DFT results

Compound	Space group	Case	Theory	Remark	Surface energy per unit area [J m⁻²]
F6FeY (110) surface	Fm-3m	8.7 Å thick film	hybrid DFT (HSE06)	doubtful: it includes the strain energy of another functional's geometry	1.20
NSc2Y (11-20) surface	R-3m	8.1 Å thick film	DFT (PBEsol)	-	1.40
Hf2Mg3N6Ti (100) surface	C2/m	13.2 Å thick film	HSEsol	doubtful: it includes the strain energy of another functional's geometry	1.29
PdV (110) surface	P4/mmm	3.8 Å thick film	SevenNet-l3i5 (machine-learned potential)	-	1.81
BaPdO3	P63mc	(10-10) surface, 19.6 Å film	hybrid DFT (HSE06)	-	0.48
AuCa2Ge2 (010) surface	C2/m	8.9 Å thick film	PET-MAD-S 1.6 (machine-learned potential)	-	1.05
BiNi (100) surface	Cmcm	9.2 Å thick film	hybrid DFT (HSE06)	doubtful: it includes the strain energy of another functional's geometry	0.74
S6Y5 (010) surface	C2/m	5.8 Å thick film	r²SCAN+SOC	doubtful: it includes the strain energy of another functional's geometry	1.53